Calculated properties

Task: estimate the PBEsol result for Zr2C (P-3m1).
Answer: bulk elastic modulus 120 GPa